formula; functional; remark; result
P4/mmm MnPt(001) on Pm-3m CsPbBr3(100); r²SCAN+rVV10; this method failed a lab check: work of separation; interface separation energy 0.859 J/m2
InSe(0001) [P-6m2] on top of anti-K2NiF4-type Ca4Bi2O(001); r²SCAN+rVV10; -; "interface separation energy 0.346 J/m2; shortest interfacial contact distance 3.34 Å; potential step due to the interface dipole 0.376 eV"
tetragonal Ca4As2O(103) on top of orthorhombic Sb2Se3(100); r²SCAN+rVV10; -; "interface separation energy 0.959 J/m2; shortest interfacial contact distance 2.38 Å; potential step due to the interface dipole -0.327 eV"
tetragonal InGaP2(112) [zincblende (110)] on top of cubic Si(110), coincidence cell 2; r²SCAN+rVV10; -; "interface separation energy 2.67 J/m2; shortest interfacial contact distance 2.26 Å; potential step due to the interface dipole -0.269 eV"
cubic BeSe(110) on top of trigonal ZrSe2(0001); r²SCAN+rVV10; -; "interface separation energy 0.210 J/m2; shortest interfacial contact distance 3.42 Å; potential step due to the interface dipole -0.0943 eV"
rhombohedral Al2O3(01-12) on top of orthorhombic Al4CO4(110); r²SCAN+rVV10; -; "interface separation energy 1.74 J/m2; shortest interfacial contact distance 1.80 Å; potential step due to the interface dipole 0.358 eV"
hexagonal PtSb(10-10) on top of cubic Ge(110); r²SCAN+rVV10; this method failed a lab check: work of separation; interface separation energy 1.78 J/m2
orthorhombic Bi2O2S(011) on top of tetragonal LaCuOSe(102); r²SCAN+rVV10; -; "interface separation energy 0.723 J/m2; shortest interfacial contact distance 2.19 Å; potential step due to the interface dipole -0.508 eV"